DFT results

SnSiGe (Cm), (010) surface, 6.3 Å film, hydrogen-capped; PBE0; calculated energy gap: 2.79 eV
Ca$_{2}$Mg$_{4}$AsBi$_{3}$ (P3m1, #156); r2SCAN; unit cell dimension a: 4.648 Å; unit-cell parameter c: 15.12 Å
GaAlP2 (Cm); PET-OMAD-S (machine-learned potential); volume per atom: 20.3 Å3/atom
NiZnGaBi (P3m1, #156); LDA; volume per atom: 17.7 Å3/atom